Simulation summary

[DFT (r2SCAN)] monoclinic HfO₂, Zr(Hf)-Nᵢ, charge -1, at a 3-fold site of O, C1 symmetry, local vibrational mode: the only one, mainly a stretch of O-N (remark: its lab check passed, but had no case like this): harmonic vibrational wavenumber = 877 1/cm, ν̃_harm (¹⁴N → ¹⁵N at the defect's N) = 863 1/cm, ω_harm (¹⁶O→¹⁸O, one O at 1.50 Å from defect N) = 854 1/cm